Crystal; Symmetry; Method; Formation energy from the elements [eV atom⁻¹]
rhombohedral GaInAsSb; R3m, no. 160; PET-OMat-S (machine-learned potential); -0.12